DFT results

We ran rev-vdW-DF2//r2SCAN+rVV10 on the reaction Si3H8(g) + H* → Si2H5* + SiH4(g) (exchange with a surface group; the molecule's Si atom gives one of its own H atoms to the leaving group, and takes the surface's) at a surface Si atom on Si(111) with hydrogen termination (1.15 nm² cell) (remark: not checked against measurements) and found that its reactant adsorption energy (negative if bound) is -0.35 eV, its overall reaction energy ΔE (isolated reactants → isolated products) is -0.43 eV, its reaction energy from isolated reactants to adsorbed products (before desorption) is -0.63 eV and its ΔE_des (gaseous product) is 0.20 eV.

When the reaction O-H* + MoOCl4 → O-MoOCl3* + HCl (first ligand exchange) on α-cristobalite SiO2(101) with 4.9 single silanols per nm² (1.63 nm² cell) is calculated with RPBE//r2SCAN+rVV10 (remark: not checked against measurements), the adsorption energy before reaction (negative if bound) is 0.29 eV, the reaction energy ΔE, separated reactants → separated products is 0.43 eV, the E(separated products, best site found) − E(separated reactants) is 0.29 eV, the reaction energy from separated reactants to adsorbed products, before desorption is 0.31 eV and the energy required to desorb the gaseous product is 0.12 eV.